Computed values

a Σ19(331) grain boundary in Cu with S for its tight atom was studied in PET-MAD (a learned potential, grain ang: 16, relaxed ang: 12), where its E_seg per defect equals -0.237 eV, its specific grain-boundary energy equals 0.636 J/m² and its excess volume per unit area equals 1.22 Å.
a Σ13(320) grain boundary in Mo, second form, with C in hole 1 and C in hole 2 and H in hole 3 was studied in r2SCAN meta-GGA, where its E_seg per defect equals -1.74 eV, its specific grain-boundary energy equals -0.15 J/m² and its excess volume per unit area equals 0.454 Å.
Within PET-MAD (a learned potential, unrelaxed), sulfur incorporated in the film on the silicon site surrounded by 7 titanium and 1 silicon atoms (site 3) in sample 7 of silicon contacted with amorphous Ti0.50Si0.50 is found to have a bulk-to-site segregation energy of -1.80 eV.
Within LDA (SIESTA, on a learned potential's structure, single-ζ), a Σ9(114) tungsten grain boundary with hydrogen in interstice 1 and carbon in interstice 3 is found to have a RA product of 1.237 fΩ m².
the insertion of C(OH)(CH3) into H3Si-SiH3 was studied in OrbMol (a learned potential, on PBE0 structures), where its insertion activation energy ΔE‡ equals -6.45 kJ/mol, its energy of reaction equals -239.05 kJ/mol and its singlet-triplet energy gap ΔEST of the attacker equals 135.38 kJ/mol.
H hopping along Si⁰-Si¹⁺-O at a Si(111)/SiO2 interface, model E (entry 21: Si-Si 2.38 Å, Si-O-Si 127°) at -1.5% strain was studied in PET-MAD (a learned potential), where its formation energy referenced to the atom in crystalline Si equals -0.421 eV and its diffusion barrier equals 0.424 eV.
oxygen on Au(111) at +2% strain was studied in r2SCAN (VASP), where its adsorption energy of oxygen at a coverage of 1/4 ML equals -0.312 eV and its work function change at 1/4 ML equals 0.49 eV.
the Ru (10-14) grain boundary (structure 2) with interstitial C at site 2 and substitutional C at the loose site was studied in PET-MAD (a learned potential), where its E_seg per defect equals -0.219 eV, its specific grain-boundary energy equals 1.34 J/m² and its excess volume per unit area equals 0.898 Å.
Se substituting for Ge in the amorphous layer at the Ti0.50(Si,Ge)0.50/Si0.5Ge0.5 interface (site 1, coordinated by 1 Ti, 3 Ge and 1 Si, sample 1) was studied in PET-MAD (a learned potential, unrelaxed), where its bulk-to-site segregation energy equals -1.02 eV.
Within a tunnelling model on HSE06 + SOC, B for Ge in plane 3 (site 3, with 3 Ge and 1 Si as neighbours) at a contact of amorphous Ti0.50(Si,Ge)0.50 on Si0.5Ge0.5, sample 13 is found to have a log10 of the specific contact resistance in Ω cm² of -9.17.
Within r2SCAN (VASP, relaxed), substitutional Sn on Si site 1 (4 Si neighbors) in the film of the amorphous Ti0.33Si0.67/Si contact (sample 3) is found to have a bulk-to-site segregation energy of -0.337 eV, a change in electron Schottky barrier height of 0.0321 eV and an added volume ΔV from the dopant of 8.40 Å3.
the pathway for SiHF insertion into the H3Si-NH2 bond was studied in CCSD(T) at the basis limit, where its BE of the complex equals 76.58 kJ/mol, its insertion activation energy ΔE‡ equals -19.36 kJ/mol and its energy of reaction equals -211.27 kJ/mol.
Within HSE06 (our DFT code), oxygen on Pd(111) at +2% strain is found to have an adsorption energy of oxygen at a coverage of 1/4 ML of -1.33 eV, an adsorption energy of oxygen on increasing the coverage from 1/4 to 1/2 ML of -0.773 eV, an incremental adsorption energy of O from 1/2 to 1 ML coverage of 0.785 eV and a work function change at 1/4 ML of 0.67 eV.
Within r2SCAN (VASP, relaxed, arrangements: 3, test path: True), an elementary palladium diffusion step via S–Si⁴⁺–S around site 30 of the amorphous SiO2 network (model A, substitutional S at both O positions, 127° and 132° Si–O–Si angles) is found to have a hop reaction energy (EFS − EIS) of 0.0227 eV and a diffusion barrier of 0.378 eV.
Within PET-MAD (a learned potential), C hopping along Si⁰-Ge(for Si³⁺)-CH2(for O) at a Si(110)/SiO2 interface, model G (entry 7: Si-Si 2.42 Å, Si-O-Si 128°) at +4.0% strain is found to have a formation energy referenced to the atom in crystalline Si of 2.10 eV and a hop reaction energy (EFS − EIS) of -2.33 eV.
O_ads on Pt(111) covered with one monolayer of Ru and then dosed with 30 L of O2 at 400 K was studied in kinetic Monte Carlo on PET-MAD (a learned potential), where its oxygen coverage equals 0.86 ML.
Within PET-MAD (a learned potential), a Σ13(134) grain boundary in copper with oxygen segregated to interstitial site 1 is found to have an E_seg per defect of -0.978 eV and an excess volume per unit area of 0.454 Å.
the insertion of AlH into H3Ge-PH2 was studied in OrbMol (a learned potential, on PBE0 structures), where its BE of the complex equals 5.18 kJ/mol, its insertion activation energy ΔE‡ equals 119.07 kJ/mol and its energy of reaction equals -144.92 kJ/mol.
Ge hopping along O-Si⁴⁺-O at a Si(110)/SiO2 interface, model A (around 4: Si-O-Si 128° and 177°) at -5.0% strain was studied in PET-MAD (a learned potential), where its formation energy referenced to the atom in crystalline Si equals 4.12 eV and its hop reaction energy (EFS − EIS) equals 0.324 eV.
Within LDA (SIESTA, unrelaxed, basis: double-ζ polarised), a Σ7(123) grain boundary in Ir is found to have a RA product of 0.6583 fΩ m².
Within BEEF-vdW (VASP, free layers: 2, k points: 12, layers: 4), O/Ag(111) at +5% strain is found to have an adsorption energy of oxygen at a coverage of 1/4 ML of -0.515 eV and a work function change at 1/4 ML of 1.1 eV.
O/Ru(0001) after exposure to 3 L of O2 at 350 K was studied in kinetic Monte Carlo on PET-MAD (a learned potential), where its oxygen coverage equals 0.52 ML.
an amorphous Ti0.50Si0.50 contact on Si (wide sample 3) with As in place of the Si atom at site 6 in the film (adjacent to 7 Ti and 2 Si) was studied in a tunnelling model on r2SCAN (VASP, relaxed), where its log10 of the specific contact resistance in Ω cm² equals -9.34.
Within r2SCAN meta-GGA, a Σ19(116) grain boundary in Mo, second form, with C in hole 1 is found to have an E_seg per defect of -1.50 eV, a specific grain-boundary energy of 1.43 J/m², an excess volume per unit area of 0.303 Å and a RA product of 0.918 fΩ m².
O/Pt(111) at +3% strain was studied in BEEF-vdW (VASP), where its adsorption energy of oxygen at a coverage of 1/4 ML equals -1.28 eV, its adsorption energy of oxygen on increasing the coverage from 1/4 to 1/2 ML equals -0.833 eV, its work function change at 1/4 ML equals 0.22 eV and its ν⊥(O) at 1/4 ML equals 390 cm^-1.
Within PET-MAD (a learned potential), the Mo Σ11(113) grain boundary with S at interstitial site 1 is found to have an E_seg per defect of -2.49 eV and an excess volume per unit area of 0.546 Å.
oxygen on a monolayer of V on Cu(111) was studied in PET-MAD (a learned potential), where its adsorption energy of oxygen at a coverage of 1/4 ML equals -6.11 eV, its adsorption energy of oxygen on increasing the coverage from 1/4 to 1/2 ML equals -5.36 eV, its incremental adsorption energy of O from 1/2 to 1 ML coverage equals -3.99 eV and its ν⊥(O) at 1/4 ML equals 564 cm^-1.
O/Ta(110) at +2% strain was studied in the mean of r2SCAN and BEEF-vdW, where its adsorption energy of oxygen at a coverage of 1/4 ML equals -5.13 eV, its work function change at 1/4 ML equals -0.38 eV and its energy of surface–subsurface layer interchange in the presence of chemisorbed O equals 0.00 eV per atom.
Within PET-MAD (a learned potential), atomic oxygen on the Ir–Ir–Cu(111) surface strained by +4% is found to have an adsorption energy of oxygen at a coverage of 1/4 ML of -2.72 eV, an adsorption energy of oxygen on increasing the coverage from 1/4 to 1/2 ML of -2.33 eV, an incremental adsorption energy of O from 1/2 to 1 ML coverage of -0.79 eV and a ν⊥(O) at 1/4 ML of 551 cm^-1.
Within PET-MAD (a learned potential), O/W(110) after exposure to 3 L of O2 at 350 K is found to have an E_ads of the last O atoms of -4.42 eV and a mean adsorption energy of oxygen of -4.85 eV.
S substituting for Ge in plane 4 (site 5, 1 Ge and 3 Si neighbors) at the a-Ti0.50(Si,Ge)0.50/Si0.5Ge0.5 interface, wide sample 3 was studied in r2SCAN (our DFT code, unrelaxed), where its bulk-to-site segregation energy equals -0.882 eV and its change in electron Schottky barrier height equals -0.460 eV.
Within r2SCAN (VASP), atomic oxygen on the Mo monolayer supported on Ag(111) is found to have an adsorption energy of oxygen at a coverage of 1/4 ML of -5.09 eV, a work function change at 1/4 ML of -0.37 eV and a ν⊥(O) at 1/4 ML of 463 cm^-1.